{"compound": "(01-15)-oriented rhombohedral Mn4ZnS8 surface", "space_group": "R-3m", "method": "r²SCAN", "surface formation energy [J m⁻²]": 0.38}
{"compound": "HfPtZn2", "space_group": "Cmcm", "system": "(010) surface", "method": "r²SCAN", "surface formation energy [J m⁻²]": 1.21}
{"compound": "(121)-oriented orthorhombic Ga2Ta4C surface", "space_group": "Pbam", "method": "r²SCAN", "surface formation energy [J m⁻²]": 2.53}
{"compound": "Ca2Sn3O8", "space_group": "C2/m", "system": "(100) surface", "method": "r²SCAN", "surface formation energy [J m⁻²]": 0.85}
{"compound": "(107)-oriented tetragonal ZnZr2 surface", "space_group": "I4/mmm", "method": "r²SCAN", "surface formation energy [J m⁻²]": 1.77}
{"compound": "(11-1)-oriented monoclinic Sn2Zn2AsP3 surface", "space_group": "C2", "method": "r²SCAN", "surface formation energy [J m⁻²]": 0.78}
{"compound": "(10-14)-oriented rhombohedral BiFeB2O6 surface", "space_group": "R-3", "method": "r²SCAN+U", "surface formation energy [J m⁻²]": 0.56}
{"compound": "(10-17)-oriented ilmenite-type TiZnO3 surface", "space_group": "R-3", "method": "r²SCAN", "surface formation energy [J m⁻²]": 0.84}
{"compound": "(001)-oriented tetragonal W3Ta5 surface", "space_group": "P4/mmm", "method": "r²SCAN+rVV10", "surface formation energy [J m⁻²]": 3.20}
{"compound": "BaPt5", "space_group": "P6/mmm", "system": "(20-21) surface", "method": "r²SCAN", "surface formation energy [J m⁻²]": 1.46}
{"compound": "Hf5IrSb2", "space_group": "I4/mcm", "system": "(100) surface", "method": "r²SCAN", "surface formation energy [J m⁻²]": 1.32}
{"compound": "(111)-oriented cubic IrMoTi2 surface", "space_group": "Fm-3m", "method": "r²SCAN", "surface formation energy [J m⁻²]": 2.91}
{"compound": "(10-1)-oriented triclinic Fe8MgCa4O17 surface", "space_group": "P1", "method": "r²SCAN+U+rVV10", "remark": "may be polar", "surface formation energy [J m⁻²]": 1.30}
{"compound": "BaAg2Te2", "space_group": "Pnma", "system": "(210) surface", "method": "r²SCAN+rVV10", "surface formation energy [J m⁻²]": 0.56}
{"compound": "Rh2InGa", "space_group": "P4/mmm", "system": "(102) surface", "method": "GGA-PBEsol", "surface formation energy [J m⁻²]": 1.42}
{"compound": "(01-15)-oriented rhombohedral Sn7In6 surface", "space_group": "R-3m", "method": "RPBE", "surface formation energy [J m⁻²]": 0.21}
{"compound": "(20-1)-oriented monoclinic CoGa3N20O56 surface", "space_group": "C2", "system": "no spin", "method": "r²SCAN+rVV10", "remark": "perhaps lowered by a distortion", "surface formation energy [J m⁻²]": 0.28}
{"compound": "(01-12)-oriented rhombohedral HgSiF6 surface", "space_group": "R-3", "method": "r²SCAN+rVV10", "surface formation energy [J m⁻²]": 0.42}
{"compound": "(11-20)-oriented rhombohedral PtBrCl surface", "space_group": "R-3m", "method": "r²SCAN+rVV10", "surface formation energy [J m⁻²]": 0.16}
{"compound": "N2SeS2O2", "space_group": "C2/c", "system": "(100) surface", "method": "r²SCAN+rVV10", "surface formation energy [J m⁻²]": 0.13}
{"compound": "(10-10)-oriented trigonal In2NbTi3N2 surface", "space_group": "P3m1", "method": "DFT-LDA", "surface formation energy [J m⁻²]": 1.84}
{"compound": "(110)-oriented orthorhombic Y4C5 surface", "space_group": "Pbam", "method": "r²SCAN", "surface formation energy [J m⁻²]": 1.15}
{"compound": "WMo3", "space_group": "Fm-3m", "system": "(110) surface", "method": "DFT-LDA", "surface formation energy [J m⁻²]": 3.33}
{"compound": "(331)-oriented cubic FeRu2Si surface", "space_group": "Fm-3m", "method": "r²SCAN", "surface formation energy [J m⁻²]": 2.77}
{"compound": "MnNi4Zn3", "space_group": "R-3m", "system": "(0001) surface", "method": "r²SCAN", "surface formation energy [J m⁻²]": 2.04}
{"compound": "(121)-oriented orthorhombic CsSbTeO6 surface", "space_group": "Imma", "method": "r²SCAN", "remark": "may be polar", "surface formation energy [J m⁻²]": 1.29}
{"compound": "(110)-oriented trirutile WCr2O6 surface", "method": "r²SCAN", "surface formation energy [J m⁻²]": 1.26}
{"compound": "(100)-oriented tetragonal Sn16PbCd7Be8P32 surface", "space_group": "P-4", "method": "r²SCAN", "surface formation energy [J m⁻²]": 0.80}
{"compound": "Lu15Bi16ReO48", "space_group": "P1", "system": "(011) surface", "method": "r²SCAN", "surface formation energy [J m⁻²]": 0.75}
{"compound": "(13-1)-oriented monoclinic Cd7Mg16PbTe8Se16 surface", "space_group": "Pm", "method": "r²SCAN", "surface formation energy [J m⁻²]": 0.37}
{"compound": "(211)-oriented tetragonal InAg4Li4 surface", "space_group": "I4/mmm", "method": "r²SCAN", "surface formation energy [J m⁻²]": 0.82}
{"compound": "(211)-oriented cubic CdAg2Th surface", "space_group": "Fm-3m", "method": "r²SCAN", "surface formation energy [J m⁻²]": 1.20}